Computed values

compound, system, theory, remark, "log10 of the Eyring rate per bond in s⁻¹ (80 °C, in pure water)", "log10 of the Eyring rate per bond in s⁻¹ (160 °C, in pure water)"
aqueous cleavage of the Si-Sb bond of SiH2(OH)-SbH2 (a cluster model of antimony-doped silicon) by water, "3 additional explicit water molecules, pure water, direct pathway without an adduct", PBE0-D3(BJ)/SMD//B3LYP-D4, this method missed its lab check; the change with temperature is unreliable, 2.8, 3.3